Computed values

According to r2SCAN meta-GGA, PdPt5 in P-3m1 has a density of 19.61 g cm⁻³, an energy relative to competing phases of 19 meV per atom, an E_coh of 5.42 eV/atom and an electronic DOS g(EF) of 1.59 per eV per atom.